PtCo4Ni3 (space group Pmm2) (+1% biaxial strain in the (010) plane) was studied in DFT (PBEsol), where its net spin moment equals 1.13 μB per atom.